crystal	space group	system	functional	remark	E_vac − EF [eV]
CaIrP	-	slab cut parallel to the (100) plane, thickness t ≈ 8 Å (ordered-cell indices), Sr substitution at the outermost Ca sites	HISS	-	3.32
Zr2Rh2Au(100)	P4/mbm, tetragonal	t_film = 11.0 Å	HISS	doubtful: the cells may differ in a second way, such as a distortion that only some of them made, so their differences needn't come from the stated change	3.55
Ca2Pd2Bi	-	slab cut parallel to the (100) plane, film thickness ~8 Å, plane indexed on the ordered lattice	DFT (PBEsol)	-	2.92
CoAgAl2(100)	I-4m2, tetragonal	t_film = 11.0 Å	DFT (PBEsol)	-	4.17
Fe2PtNi(100)	I4/mmm, tetragonal	t_film = 7.3 Å	DFT-LDA	-	5.08
Y3ScAg2(101)	P4/mmm, tetragonal	t_film = 13.6 Å	hybrid DFT (HSE06)	-	3.41
HfPt2	-	slab cut parallel to the (101) plane, ~13 Å thick ({301} of the parent tetragonal lattice), outermost Pt replaced by Pd	HISS+SOC	-	4.27
L12 Pt3In(311)	Pm-3m, cubic	t_film = 3.6 Å	r2SCAN+SOC	-	4.79
CaPd2Sn	-	slab cut parallel to the (100) plane, thickness t ≈ 8 Å (ordered-cell indices), Al substitution at the outermost Sn sites	HISS	-	2.81
Cu4Zn5(100)	I4/mmm, tetragonal	t_film = 7.9 Å	DFT (PBEsol)	-	4.21
Zr2AuC	Cmcm	(001) surface, 4.7 Å film	DFT (PBEsol)	-	3.69
Rh3Cu(11-20)	R-3m, rhombohedral	t_film = 6.7 Å	DFT-LDA	-	4.75
LaZn2As2(10-11)	P-3m1, trigonal	t_film = 9.7 Å	r2SCAN+rVV10	-	3.31
LiScAuAl(110)	F-43m, cubic	t_film = 6.8 Å	TASK	-	2.84
V8Ru(101)	I4/mmm, tetragonal	t_film = 5.6 Å	HISS	-	3.63
USiS(100)	P4/nmm, tetragonal	t_film = 7.4 Å	DFT-LDA	-	3.93